Computed values

Calculations on RuSe4 in C2/m (+1.5% biaxial strain in the (001) plane) with LDA yield a D(E) averaged from about 0.2 eV below to about 0.2 eV above E_F of 0.321 states/eV per atom.
Calculations on Ru₃Ge in Fm3̄m, no. 225 with r²SCAN+rVV10 yield a D(E) averaged from about 0.2 eV below to about 0.2 eV above E_F of 0.946 states/eV per atom, a mean Fermi speed of 2.646 10⁵ m/s, a spin polarization ratio near the Fermi energy of 25.59 % and a largest single-site spin moment (m_max) of 1.727 μB.
With PBEsol, we obtain for Fe₃NiSi₄ in R3, no. 146 (at a pressure of 2.5 GPa) a D(E) averaged from about 0.2 eV below to about 0.2 eV above E_F of 0.499 states/eV per atom, a spin polarization ratio near the Fermi energy of -53.66 %, a largest single-site spin moment (m_max) of 0.645 μB, an E_MCA (positive: easy axis, negative: easy plane) of -0.014 meV atom⁻¹, a K_MCA (> 0 for an easy axis) of -0.213 MJ/m³ and an element-resolved orbital moment for the most magnetic element of 0.016 μB.
With r²SCAN+rVV10, we obtain for NaAlSi in P4/nmm, no. 129 a D(E) averaged from about 0.2 eV below to about 0.2 eV above E_F of 0.106 states/eV per atom.